Calculated properties

1. orthorhombic CaPtInGa in No. 36: r2SCAN Pt 5d electron count per atom (filled states) 9.1, mean energy of the filled platinum 5d states measured from the Fermi level -3.47 eV, In 5s electron count per atom (filled states) 1.2, mean energy of the filled indium 5s states measured from the Fermi level -5.74 eV, In 5p electron count per atom (filled states) 2.3, mean energy of the filled indium 5p states measured from the Fermi level -2.96 eV